Formula	Symmetry	Method	Remark	Computed minimum direct band gap [eV]	Computed band gap with SOC [eV]
SmMnO3	Pnma	r²SCAN	4f levels left out	1.16	0.90